Within HSE06, Ba(BrO3)2·H2O in C2/c is found to have a calculated smallest direct gap of 6.06 eV.
Within HSE06, the mercury cadmium oxide HgCd5O6 in C2/m is found to have a calculated smallest direct gap of 0.33 eV and a calculated band gap with SOC of 0.24 eV.
HfSnO4 in P2/c was studied in HSE06, where its calculated smallest direct gap equals 5.31 eV, its calculated density equals 8.29 g/cm3 and its decomposition energy ΔE_d (compound minus competing phases) equals 28 meV atom⁻¹.
the lithium carbide Li2C2 in Immm was studied in HSE06, where its calculated smallest direct gap equals 4.68 eV.
NaMgBO3 in C2/m was studied in r²SCAN, where its calculated smallest direct gap equals 4.58 eV.
the manganese rhenium fluoride MnReF6 in R-3 was studied in HSE06, where its calculated smallest direct gap equals 4.50 eV and its calculated band gap with SOC equals 3.67 eV.
Within HSE06, Bi3SbTe6 in R3m is found to have a calculated smallest direct gap of 0.78 eV and a calculated band gap with SOC of 0.06 eV.
the silver rhodium oxide AgRhO2 in P63/mmc was studied in r²SCAN+U+rVV10, where its calculated smallest direct gap equals 1.10 eV.